At the r2SCAN+rVV10 level, an initially adsorbate-free β-Si3N4(0001) surface in a rearranged configuration, at an adsorbed HF loading of 2.7/nm² (1.50 nm² cell) (remark: a rebuilt layer, which a real surface needn't reach) shows a shift of the vacuum level from the unmodified surface (against the potential deep in the slab) of -0.45 eV. According to RPBE//r2SCAN+rVV10, a rearranged form of fluorinated rutile TiO2(110), with terminal F and bridging F, after replacing 2.6 O per nm² by 2 F each (1.15 nm² cell) (remark: a rebuilt layer, which a real surface needn't reach; sensitive to the slab's thickness) has a shift of the vacuum level from the unmodified surface (against the potential deep in the slab) of 0.07 eV. At the RPBE//r2SCAN+rVV10 level, fluorinated wurtzite-phase ZnO(10-10) in a rearranged configuration carrying F, with O atoms replaced at an areal density of 2.2 nm⁻², each by 2 F (1.34 nm² cell) (remark: a rebuilt layer, which a real surface needn't reach) shows a shift of the vacuum level from the unmodified surface (against the potential deep in the slab) of 0.05 eV. According to r2SCAN+rVV10, (0001)-oriented AlN with NH2 (θ = 0.75) and NH3 (θ = 0.25) preadsorbed on separate top Al atoms, plus HCl adsorbed at an areal density of 1.0 × 10¹⁴ cm⁻² (1.00 nm² cell) (remark: a rebuilt layer, which a real surface needn't reach; the polar slab has an unscreened field) has a shift of the vacuum level from the unmodified surface (against the potential deep in the slab) of 0.72 eV. At the r2SCAN+rVV10 level, initially bare amorphous InGaZnO4, after replacing 3.4 O per nm² by 2 F each (1.16 nm² cell) (remark: a rebuilt layer, which a real surface needn't reach; one patch of a glass that a learned potential made) shows a shift of the vacuum level from the unmodified surface (against the potential deep in the slab) of 0.66 eV. According to r2SCAN+rVV10, a rearranged configuration of a-SiO2 with free surface OH after HF adsorption at 5.5 molecules/nm² (1.45 nm² cell) (remark: a rebuilt layer, which a real surface needn't reach; one patch of a glass that a learned potential made) has a shift of the vacuum level from the unmodified surface (against the potential deep in the slab) of 0.56 eV. According to rev-vdW-DF2//r2SCAN+rVV10, initially bare α-Al2O3(0001), after replacing 2.9 O per nm² by 2 Cl each (1.37 nm² cell) (remark: a rebuilt layer, which a real surface needn't reach) has a shift of the vacuum level from the unmodified surface (against the potential deep in the slab) of 1.94 eV. At the RPBE//r2SCAN+rVV10 level, InP(110) slab, initially bare, with Br surface coverage of 2.7 atoms per square nanometre (1.47 nm² cell) (remark: a rebuilt layer, which a real surface needn't reach; r2SCAN+rVV10 missed its lab check on level shifts) shows a shift of the vacuum level from the unmodified surface (against the potential deep in the slab) of 0.88 eV. According to r2SCAN+rVV10, initially bare tetragonal SrTiO3(001), TiO2-ended, after replacing 5.0 O per nm² by 2 Br each (1.21 nm² cell) (remark: a rebuilt layer, which a real surface needn't reach) has a shift of the vacuum level from the unmodified surface (against the potential deep in the slab) of 1.05 eV. At the rev-vdW-DF2//r2SCAN+rVV10 level, initially bare 4H-SiC(11-20) slab + 14.9 O nm⁻² (1.07 nm² cell) (remark: a lower structure may exist; a rebuilt layer, which a real surface needn't reach; r2SCAN+rVV10 missed its lab check on level shifts) shows a shift of the vacuum level from the unmodified surface (against the potential deep in the slab) of 0.78 eV. At the r2SCAN+rVV10 level, HF-covered hexagonal La2O3(0001) (7.5 HF per nm², starting from the bare surface) (1.20 nm² cell) (remark: a rebuilt layer, which a real surface needn't reach) shows a shift of the vacuum level from the unmodified surface (against the potential deep in the slab) of -2.14 eV. At the RPBE//r2SCAN+rVV10 level, initially bare Si(111), with adatoms and rest atoms (2×2), after adsorbing 7.8 HF per nm² (1.53 nm² cell) (remark: a rebuilt layer, which a real surface needn't reach; r2SCAN+rVV10 missed its lab check on level shifts) shows a shift of the vacuum level from the unmodified surface (against the potential deep in the slab) of 0.96 eV.